## cubic ruthenium monoaluminide (space group Pm-3m, No. 221), atomic fluorine adsorbed on the (110) surface, unreconstructed, with the step along [1-11], on the vicinal (5 4 -1) surface with terraces 10.9 Å wide, one F per 10.3 Å of step, with F in the terrace's middle, bonded to 2 Al of the terrace and 1 Ru of the terrace
GGA-PBEsol results
remark: converged only to about 0.04 eV
change in the work function from the clean surface's: 0.03 eV

## cubic elemental rhodium (space group Fm-3m, No. 225), W impurity on the (111) surface, unreconstructed, with the B step (close-packed, with a triangular microfacet), on the vicinal (332) surface with terraces 12.3 Å wide, one W per 8.0 Å of step, with W in place of a step-edge Rh atom
GGA-PBEsol results
remark: converged only to about 0.04 eV
change in the work function from the clean surface's: 0.02 eV

## cubic molybdenum (space group Im-3m, No. 229), Ge impurity on the (110) surface, unreconstructed, with the step along [1-11], on the vicinal (5 4 -1) surface with terraces 11.5 Å wide, one Ge per 8.1 Å of step, with Ge as an adatom on the terrace
GGA-PBEsol results
remark: converged only to about 0.04 eV
change in the work function from the clean surface's: 0.04 eV

## cubic copper (space group Fm-3m, No. 225), Mg impurity on the (111) surface, unreconstructed, with the B step (close-packed, with a triangular microfacet), on the vicinal (332) surface with terraces 11.7 Å wide, one Mg per 7.6 Å of step, with Mg as an adatom on the terrace, in an hcp hollow
GGA-PBEsol results
remark: converged only to about 0.04 eV
change in the work function from the clean surface's: -0.82 eV

## hexagonal elemental ruthenium (space group P63/mmc, No. 194), atomic boron adsorbed on the (0001) surface, unreconstructed, with the B step (close-packed, with a triangular microfacet), on the vicinal (01-19) surface with terraces 10.5 Å wide on average, between A and B steps in turn, one B per 8.1 Å of step, with B at the step, in an hcp hollow, bonded to 1 Ru of the step's foot and 2 Ru of the terrace
GGA-PBEsol results
remark: converged only to about 0.04 eV
change in the work function from the clean surface's: 0.06 eV

## Ir (space group Fm-3m), adsorbed atomic O on the (111) surface, unreconstructed, with the B step (close-packed, with a triangular microfacet), on the vicinal (332) surface with terraces 12.5 Å wide, one O per 8.1 Å of step, with O at the step, bonded to 2 Ir of the step's edge
GGA-PBEsol results
remark: converged only to about 0.04 eV
change in the work function from the clean surface's: 0.20 eV